DFT results

orthorhombic PdAuIn<sub>4</sub>Sb<sub>4</sub> (No. 21) by DFT (LDA) (remark: doubtful) → electronic density of states near the Fermi level (within about 0.2 eV) 0.446 states/eV per atom
rhombohedral LiMnF<sub>3</sub> (No. 148), Cd<sub>Li</sub>, substituted fraction x = 1/8 by DFT-PBEsol → cell spin magnetic moment 0.926 μB, largest atomic spin magnetic moment 4.533 μB
monoclinic BaCaCd<sub>4</sub>Sb<sub>4</sub> (No. 10), Ga<sub>Cd</sub> (7-fold site), doped with 25% gallium by DFT-PBE → lattice constant a 7.700 Å, unit-cell edge length b 4.954 Å, unit cell dimension c 8.179 Å, avg. dopant–NN distance (7 neighbors) 3.113 Å, change in cell volume per atom -0.855 %
monoclinic InAlO<sub>3</sub> (No. 12) by AM05 → CBM effective mass 0.24 m_e
monoclinic InAl<sub>2</sub>PAs<sub>2</sub>(010) (No. 8), 6.1 Å thick film by PBE+D4 (remark: doubtful: it includes the strain energy of another functional's geometry) → γ<sub>surf</sub> 0.94 J m⁻²
orthorhombic ordered Ge<sub>0.8</sub>Si<sub>0.2</sub> (No. 74), V<sub>Si</sub><sup>0</sup>, 30-atom simulation cell, Si-rich chemical potentials by DFT-PBE (remark: doubtful: it includes the strain energy of another functional's geometry) → defect formation enthalpy ΔH<sub>f</sub> 2.51 eV
Ag2Se (P212121), Te substituting for Se, 1 in 8 by LAK (remark: doubtful: it includes the strain energy of another functional's geometry) → substitution energy 0.18 eV
orthorhombic K<sub>2</sub>PtS<sub>2</sub>(010) (No. 71), 10.3 Å thick film by RPBE (remark: doubtful: it includes the strain energy of another functional's geometry) → γ<sub>surf</sub> 0.45 J m⁻²
hexagonal iron palladium (No. 194) by MEAM (force field) → V/N 13.7 Å³/atom
AlCu (P4/mmm), neutral Al vacancy, under +1.5% of biaxial strain in the (001) plane, 32-atom cell by DFT-PBE → electronic density of states near the Fermi level (within about 0.4 eV) 0.276 states/eV per atom
cubic PbBi(001) (No. 225), 9.6 Å thick film by DFT-PBEsol → γ<sub>surf</sub> 0.34 J m⁻²
rhombohedral ZnSiCS(11-20) (No. 160), 6.6 Å thick film by PBE+D3(BJ) → theoretical energy band gap 1.12 eV
rhombohedral HgZnSSe (No. 160) by MACE-MPA-0 (machine-learned potential) → K<sub>0</sub> 52 GPa
Na3LiS4 (P-6m2) by DFT-PBEsol → V/N 20.5 Å³/atom
cubic Ti<sub>2</sub>MoAl(110) (No. 225), 4.4 Å thick film by DFT-PBEsol → γ<sub>surf</sub> 2.30 J m⁻²
zinc-blende ZnO(110), 9.8 Å thick film by DFT-PBE → electron affinity 4.85 eV [expt.: ZnO (P63mc): electron affinity 4.35 eV (approximate)]